DFT results

Task: estimate the GGA-PBEsol result for a (110) film of ErPd2Sn (about 9 Å thick, with Li for the outermost Er) (remark: doubtful).
Answer: density of states within about 0.2 eV of the Fermi level 1.271 states/eV per atom and spin polarisation near the Fermi level -65.39 %

Task: estimate the PET-MAD-S 1.6 (machine-learned potential) result for Ti4Bi3Sb in R3.
Answer: shear modulus (Hill average) 39.94 GPa, Young's modulus (Hill average) 104.2 GPa, highest zone-centre vibration of the computed cell 219.3 cm⁻¹, energy of mixing from TiBi and TiSb in the P213 structure 7.737 meV/atom, Poisson's ratio (Hill average) 0.304 and longitudinal speed of sound in a polycrystal 3.936 km/s